DFT results

Crystal; System; Functional; Remark; C_Q (e²qQ/h) of ¹¹⁵In [MHz]
amorphous InGaZnO4 (cooled at 3 K/ps); "In atom (bonded to 4 O and 1 H; to 5 O without the defect; 1.96 Å from the defect) at an O vacancy holding two H (charge +2; as one H on metal and a hydroxyl; the missing O was bonded to 1 In, 1 Ga and 1 Zn; nearest metals In at 2.0 Å, Ga at 2.0 Å, Zn at 2.5 Å, Zn at 2.9 Å and Ga at 2.9 Å)"; HSE06 on r²SCAN geometries; "such values missed their lab check, which had only other elements; a learned potential made the glass"; -230